CaPd2Zn2 [P4/mbm] by HSE06 -> density of states within about 0.4 eV of the Fermi level 0.280 states/eV per atom
B2 TiRu [Pm-3m], La substituting for Ti, 6.25% La by HSE06 -> density of states within about 0.4 eV of the Fermi level 0.212 states/eV per atom
CoPt7 [Fm-3m] by r2SCAN (remark: doubtful) -> density of states within about 0.4 eV of the Fermi level 0.969 states/eV per atom, spin polarisation near the Fermi level -15.40 %
WPt6Zn [P4/mmm], neutral Pt vacancy (next to 8 Pt, 2 W and 2 Zn), 32-atom cell by r2SCAN -> density of states within about 0.4 eV of the Fermi level 0.512 states/eV per atom